DFT results

compound; symmetry; system; theory; result; expt.
hexagonal Mg17La2; P6_3/mmc; biaxially strained by -2% in the (11-20) plane; DFT (PBE); "unit cell dimension a 10.23 angstrom; lattice parameter c 9.951 angstrom; ρ_calc 2.506 g/cm^3; average nearest-neighbor distance ⟨d_NN⟩ 3.009 angstrom; minimum first-shell distance around La 3.479 angstrom; distance from lanthanum to the furthest atom in its first coordination sphere 3.993 angstrom"; unstrained Mg17La2 (Ni17Th2 type, P63/mmc): a = 10.38 Å
tetragonal AgInV2O6; P4/mmm; P = 16 GPa; r2SCAN meta-GGA; magnetization M 0.14 μB/atom; -
Hf2ZrSe6; Immm; -; DFT (PBE); volume 23.5 Å^3/atom; -
trigonal GeSi3; P3m1; biaxially strained by +1% in the (10-10) plane; DFT (PBE); "strain energy 2.535 meV/atom; average in-plane stress (tensile positive) 1.878 GPa"; -
VMoSe4; -; ultrathin sheet; MACE-MPA-0 (machine-learned potential); E_f -0.70 eV/atom; -
trigonal TiSnS4; P3m1; -; vdW-DF-C09; hole effective mass m_h* harmonically averaged over directions 0.724 m₀; -
orthorhombic Ta2CrN3; Immm; -; DFT (PBE); volume 10.3 Å^3/atom; -
AlGaSe2Te; R3m; -; PBE+D3(BJ); E_f -0.49 eV/atom; -